Computed values

Calculations on the etch step *AlF2 + HF(g) → *AlF2-F + H (on 1 O), where F is shared with Al (HF splitting its H-F bond; once the site has reacted with 2 HF) on clean α-Al2O3(1-102) surface (A_cell = 1.22 nm²) with r²SCAN+rVV10 (remark: the saddle covers only a later part of the step) yield a change Δp in the outward component of the cell's electric dipole moment from the starting surface to the activated complex of -0.20 e Å.

With HSE06 ΔSCF on r²SCAN geometries, we obtain for a pair made of a N substitutional on O and a Ta substitutional on Hf in HfZrO4 in Pc, No. 7 (polar orthorhombic phase, Hf and Zr in alternate (001) planes, charge 0, on the O site with 2 Hf at 2.13 to 2.25 Å and 2 Zr at 2.13 to 2.26 Å, atom: N with 1 Ta at 1.97 Å, 2 Zr at 2.12 to 2.23 Å, 1 Hf at 2.25 Å and 2 O at 2.50 to 2.51 Å, part of the defect) (remark: such values missed their lab check) a N 1s BE shift referenced to the nitrogen-on-oxygen defect with charge -1 of 0.58 eV.